Calculated properties

Compound & System & Method & Remark & Result \\
\hline
Pt in place of one Co atom 0.2 Å below the Al/Co-terminated CoAl(110) surface & - & BEEF-vdW on rescaled rev-vdW-DF2 geometries & the same calculation in rev-vdW-DF2 missed its lab check on pure metals & substitution energy (Pt taken from solid Pt, Co returned to ferromagnetic solid Co) -1.54 eV; segregation energy (from the like site 4.1 Å deep, negative if this site is favored) -1.06 eV \\
S in place of one Si atom in the top plane of the Si-terminated MnP-type RhSi(011) surface & axes b < a < c & rev-vdW-DF2 & this method missed its lab check on pure metals & substitution energy (S taken from gaseous H2S minus H2, Si returned to solid Si) -0.27 eV \\
S_Si in δ-Ni$_2$Si(100) (Ni termination, depth 3.1 Å) & axes b < a < c & rev-vdW-DF2 & this method missed its lab check on pure metals; the clean slab may be magnetic & substitution energy (S taken from gaseous H2S minus H2, Si returned to solid Si) 1.33 eV \\
one sulfur atom incorporated on the tantalum sublattice of TaSi$_2$ at 1.2 Å below the silicon-terminated (10$\bar{1}$2) face & S relaxes off the site & BEEF-vdW on rescaled rev-vdW-DF2 geometries & the same calculation in rev-vdW-DF2 missed its lab check on pure metals; metastable, as the impurity lies lower away from the site & substitution energy (S taken from gaseous H2S minus H2, Ta returned to solid Ta) 1.49 eV; segregation energy (from the like site 4.2 Å deep, negative if this site is favored) -2.80 eV \\
Cl_W defect 3.1 Å below the W(100) surface & - & rev-vdW-DF2 & this method missed its lab check on pure metals & substitution energy (Cl taken from gaseous HCl minus ½ H2, W returned to solid W) 4.56 eV; segregation energy (from the like site 4.6 Å deep, negative if this site is favored) -0.53 eV \\
Rh in place of one Al atom 2.1 Å below the Al/Ni-terminated NiAl(110) surface & - & BEEF-vdW on rescaled rev-vdW-DF2 geometries & the same calculation in rev-vdW-DF2 missed its lab check on pure metals & substitution energy (Rh taken from solid Rh, Al returned to solid Al) 1.11 eV; segregation energy (from the like site 4.2 Å deep, negative if this site is favored) 0.01 eV \\
tetragonal MoSi$_2$(110) surface (Mo/Si-terminated) containing one Ge-on-Si point defect at a depth of 4.5 Å & - & r2SCAN+rVV10 on rescaled rev-vdW-DF2 geometries & the same calculation in rev-vdW-DF2 missed its lab check on pure metals & substitution energy (Ge taken from solid Ge, Si returned to solid Si) 0.65 eV \\
substitutional Ga on one Si site 1.5 Å below the Si-terminated IrSi(011) surface & axes b < a < c & BEEF-vdW on rescaled rev-vdW-DF2 geometries & the same calculation in rev-vdW-DF2 missed its lab check on pure metals & substitution energy (Ga taken from gaseous GaH3 minus 3/2 H2, Si returned to solid Si) -0.42 eV; segregation energy (from the like site 4.5 Å deep, negative if this site is favored) -0.02 eV \\
C_Ti defect at a depth of 4.6 Å in Si/Ti-terminated C54-TiSi$_2$(131) & axes a < b < c, C relaxes off the site & r2SCAN+rVV10 on rescaled rev-vdW-DF2 geometries & the same calculation in rev-vdW-DF2 missed its lab check on pure metals & substitution energy (C taken from gaseous CH4 minus 2 H2, Ti returned to solid Ti) 6.65 eV \\
single Si_Al defect in the first atomic layer of Al$_3$Sc(111) (Al/Sc termination) & - & r2SCAN+rVV10 on rescaled rev-vdW-DF2 geometries & the same calculation in rev-vdW-DF2 missed its lab check on pure metals & substitution energy (Si taken from solid Si, Al returned to solid Al) -0.17 eV; segregation energy (from the like site 4.9 Å deep, negative if this site is favored) -0.33 eV \\
one Ru atom filling a single Co vacancy 3.0 Å beneath the Co/Si-terminated (100) facet of CoSi & - & BEEF-vdW on rescaled rev-vdW-DF2 geometries & the same calculation in rev-vdW-DF2 missed its lab check on pure metals; the clean slab may be magnetic & substitution energy (Ru taken from solid Ru, Co returned to ferromagnetic solid Co) 0.17 eV \\
W-for-Ta substitution in amorphous Ni$_{50}$Ta$_{50}$ & mean over sites & PBEsol on r2SCAN geometries & not checked against measurements; a learned potential made the glass; only 2 sites gave a value & substitution energy (against bulk W and bulk Ta) 0.26 eV \\